Sn2Rh (Cmce) / r²SCAN / electronic density of states at the Fermi level N(EF): 0.29 per eV per atom
RuCrTi2 (P4/mmm) / r²SCAN / number of electrons in occupied 3d states per Ti atom: 2.8 / normalized first moment of the occupied Ti 3d projected density of states about EF: -2.03 eV / number of electrons in occupied 3d states per Cr atom: 5.1 / normalized first moment of the occupied Cr 3d projected density of states about EF: -1.89 eV / number of electrons in occupied 4d states per Ru atom: 7.4 / normalized first moment of the occupied Ru 4d projected density of states about EF: -2.78 eV